PBE run on NiPtSi2 (space group Pmn2_1), biaxially strained by -0.8% in the (100) plane finished: volume = 13.8 Å³ per atom
GFN1-xTB (tight binding) run on NbSi7C8 (space group P3m1) finished: volume = 11.6 Å³ per atom
PBE run on SmNaS2 (space group P4/mmm) finished: volume = 23.4 Å³ per atom
SevenNet-l3i5 (machine-learned potential) run on NiCoMo2P2 (space group P-62m) finished: volume = 12.3 Å³ per atom